{"formula": "Ag5LaLi4", "sg": "P4/mmm, #123", "xc": "r²SCAN", "atomic volume [Å3/atom]": 17.9}